DFT results

supported Re_4 cluster on bare m-HfO2(-111), non-reacted adsorption configuration; GGA-PBEsol (remark: the same calculation in r2SCAN+rVV10 missed its lab check; rests on an intact structure that is metastable against reacting with the surface); energy of the heaped or upright form less the flat-lying form 0.41 eV
a-HfO2 on a-InGaZnO4, O atom (bonded to 1 Ga at 1.82 Å, 1 Hf at 2.01 Å and 1 In at 2.19 Å; 2.2 Å from the defect's centre; 0.9 Å into the amorphous InGaZnO4 from the interface) at an O vacancy (charge 0; 0.9 Å into the amorphous InGaZnO4 from the interface) in a stack; r2SCAN ΔSCF on HSE06 geometries (remark: atoms' shifts narrowly missed their lab check; one small model of the interface); core-level O 1s binding-energy shift (relative to the mean line inside the amorphous InGaZnO4 without the defect) -0.46 eV
amorphous oxide with a metal composition of In:Ga:Zn = 10:1:1, O atom (bonded to 4 In; 3.35 Å from the defect) at an O vacancy (charge +2; the missing O was bonded to 4 In; nearest metals In at 2.1 Å, In at 2.2 Å, In at 2.5 Å, In at 2.7 Å and In at 3.0 Å); r²SCAN (remark: not checked against measurements; a learned potential made the glass; includes a lasting rearrangement of the glass; without the cell's charged background, about 0.2 eV higher per unit of positive charge; with the core hole its sign may differ); initial-state O 1s binding-energy shift (relative to its element's mean in the defect-free film) 0.82 eV; initial-state O 1s binding-energy shift (relative to the same atom without the defect) 0.32 eV
WN (Pm-3m), Sb_i; PBEsol on r2SCAN geometries (remark: not checked against measurements; it pushes an atom of W off its site); solution energy (against bulk Sb) 5.13 eV
initially clean Si(100)-p(2×2) with buckled dimers after adsorption of 1.7 S atoms per nm², 1.18 nm² supercell; r2SCAN+rVV10; number of broken back bonds in the cell 0
gaseous YCl3(py)⁻, doublet, anion of: trichloro(pyridine)yttrium; ωB97X-D3(BJ); Hirshfeld charge on the Y atom 0.59 e; Hirshfeld charge on each Cl atom -0.37 e; Hirshfeld charge on the pyridine ligand -0.47 e; Hirshfeld spin population on the Y atom 0.05; Hirshfeld spin population on each Cl atom 0.00; Hirshfeld spin population on the pyridine ligand 0.94
alpha-Al2O3 (R-3c), Re on Al's site, in its lowest form at each charge; DD-r2SCAN (remark: the supercell may bias an open shell's anisotropy; not checked against measurements); lowest principal value of the elastic dipole (positive if it expands the crystal) (charge -1, Fermi level at the valence band top) 11.0 eV; middle principal value of the elastic dipole (positive if it expands the crystal) (charge -1, Fermi level at the valence band top) 21.1 eV; highest principal value of the elastic dipole (positive if it expands the crystal) (charge -1, Fermi level at the valence band top) 21.7 eV
(101) face of α-cristobalite (SiO2) bearing 4.9 single silanols (≡Si–OH) per square nanometre, reaction O-SiH(NMe2)2* + NH3 → O-Si(NH2)(NMe2)2* + H2 (co-reactant's ligand exchange; following O-H* + SiH(NMe2)3 → O-SiH(NMe2)2* + HNMe2; the grafted Si is bonded to one O of the surface), cell area 1.63 nm²; transition-state theory on RPBE//r2SCAN+rVV10 (remark: r2SCAN+rVV10 missed its lab check on barriers; a higher saddle may lie on the way); log10 of the rate constant of crossing the barrier in s⁻¹ (from the adsorbed state, 300 °C) -4.0; log10 of the rate constant of crossing the barrier in s⁻¹ (from the adsorbed state, 400 °C) -1.8